- (101) surface of α-cristobalite SiO2 with a single-silanol density of 4.9 nm⁻², Hf atom (in C6H19HfN4; bonded to 3 N, and to 2 O of the surface) of the adsorbed product of the step O-Hf(NEtMe)3* + N2H4 → O-Hf(NEtMe)2(NHNH2)* + HNEtMe (earlier: Hf(NEtMe)4 binds at O-H and loses NEtMe as HNEtMe), at a coverage of 0.61/nm²: HSE06 ΔSCF on r²SCAN+rVV10 geometries (remark: not checked against measurements; the product may have lower forms; less sure for a transition metal in a compound) Hf 4f7/2 binding energy shift relative to Hf bonded to 4 N in gas-phase Hf(NEtMe)4 1.04 eV
- hydroxylated monoclinic HfO2(-111), with 2.3 terminal OH and 2.3 bridging OH per nm², Hf atom (in C6H17HfN2O; bonded to 2 N and O, and to 2 O of the surface) of the adsorbed product of the step O-Hf(NEtMe)3* + H2O → O-Hf(NEtMe)2(OH)* + HNEtMe (earlier: Hf(NEtMe)4 binds at O-H and loses NEtMe as HNEtMe), coverage 0.76 per nm²: PBEsol ΔSCF on r²SCAN+rVV10 geometries (remark: not checked against measurements; the product may have lower forms; less sure for a transition metal in a compound) Hf 4f7/2 binding energy shift relative to Hf bonded to 4 N in gas-phase Hf(NEtMe)4 0.63 eV